Simulation summary

| crystal | symmetry | functional | result |
|---|---|---|---|
| Nb3Tl2Br9 | C2/m | HSEsol | calculated least direct gap 1.55 eV; density 5.73 g/cm³; energy above competing phases -20 meV/atom |
| Al9Fe4 | P4/mmm | DFT (r2SCAN) | spin polarisation of a current along its best direction 16 %; largest altermagnetic splitting 0.49 eV; mean altermagnetic splitting 0.069 eV; lead of the best altermagnetic order over the best other 60.8 meV per magnetic atom |
| tetragonal lithium manganese dioxide | I41/amd | r²SCAN+U | energy above competing phases 17 meV/atom |
| weberite-type cadmium pyroantimonate | - | DFT (r2SCAN) | net moment 0.00 μB/atom |